{"compound": "Ag14GaSn", "space_group": "No. 38", "system": "neutral vacancy on the Ag sublattice (site 7 of 7), vs. pure elements, 32 atoms/cell", "method": "PET-OMat-S (machine-learned potential)", "defect formation energy [eV]": 0.63}